{"compound": "Au3Ge", "space_group": "Pm-3m, no. 221", "method": "vdW-DF3-opt2", "remark": "without LO-TO splitting", "maximum zone-center phonon frequency (no LO-TO splitting) [cm-1]": 123}
{"compound": "Cu2ThSb2", "space_group": "P-3m1, no. 164", "method": "DFT (r2SCAN)", "remark": "without LO-TO splitting", "maximum zone-center phonon frequency (no LO-TO splitting) [cm-1]": 200}